Relaxed structures from a DFT study of the reaction CH3OH* → CH3O* + H* on Mo(321) precovered with 9.0 CO per nm²

They can include metastable forms and reference structures, such as a clean host or a free molecule. Learned potentials proposed many of the starting structures, and made any amorphous part.

A slab (C10Mo66O10), relaxed in rev-vdW-DF2 with the first 30 atoms held:
86
Lattice="9.9571 0 0 -1.9914 11.1768 0 0 0 25" pbc="T T F"
Mo 0 0 6
Mo 7.966 1.863 6
Mo 5.974 3.726 6
Mo 3.983 5.588 6
Mo 1.991 7.451 6
Mo 0 9.314 6
Mo 2.987 0.532 6.841
Mo 0.996 2.395 6.841
Mo 8.961 4.258 6.841
Mo 6.97 6.121 6.841
Mo 4.978 7.983 6.841
Mo 2.987 9.846 6.841
Mo 5.974 1.065 7.683
Mo 3.983 2.927 7.683
Mo 1.991 4.79 7.683
Mo 0 6.653 7.683
Mo 7.966 8.516 7.683
Mo 5.974 10.379 7.683
Mo 8.961 1.597 8.525
Mo 6.97 3.46 8.525
Mo 4.978 5.322 8.525
Mo 2.987 7.185 8.525
Mo 0.996 9.048 8.525
Mo -0.996 10.911 8.525
Mo 3.983 0.266 9.366
Mo 1.991 2.129 9.366
Mo 0 3.992 9.366
Mo 7.966 5.854 9.366
Mo 5.974 7.717 9.366
Mo 3.983 9.58 9.366
Mo 6.968 0.783 10.2
Mo 4.981 2.657 10.212
Mo 2.981 4.518 10.208
Mo 0.998 6.376 10.172
Mo -0.985 8.254 10.185
Mo 6.975 10.109 10.176
Mo 0.033 1.324 11.031
Mo 0.025 10.651 11.044
Mo 8.008 3.166 11.061
Mo 6.01 5.041 11.068
Mo 4.019 6.898 11.079
Mo 2.026 8.782 11.076
Mo -0.976 5.582 11.821
Mo 3.006 1.831 11.936
Mo 1.031 3.729 11.936
Mo 6.988 7.449 11.906
Mo 4.977 9.283 11.917
Mo 3.006 11.159 11.906
Mo 8.061 9.794 12.646
Mo 8.012 0.442 12.686
Mo 5.987 2.322 12.723
Mo 3.986 4.197 12.709
Mo 2.018 6.134 12.718
Mo 0.054 7.86 12.684
Mo 6.892 4.759 13.529
Mo 8.877 2.85 13.558
Mo 4.988 6.565 13.606
Mo 3.03 8.497 13.571
Mo 0.993 10.285 13.648
Mo 0.979 1.131 13.674
Mo 7.874 7.342 14.336
Mo 4.013 1.828 14.38
Mo -0.27 5.268 14.356
C 3.2 5.64 14.424
C -0.517 9.007 14.445
Mo 5.877 9.112 14.406
C 7.457 10.863 14.436
Mo 3.84 11.046 14.411
C 5.351 3.781 14.507
C 7.518 1.659 14.557
Mo 1.863 3.843 14.552
C 1.708 10.927 15.329
C 1.139 1.938 15.463
C 4.293 8.577 15.509
O 7.04 1.216 15.618
O 4.896 3.287 15.591
O 2.973 5.208 15.624
O -1.009 8.651 15.57
O 7.021 10.519 15.568
C 8.553 4.375 15.792
C 0.415 6.27 16.011
O 3.274 8.3 16.098
O 4.409 0.308 16.19
O 1.365 2.612 16.446
O 8.038 3.963 16.753
O 0.768 6.753 16.991
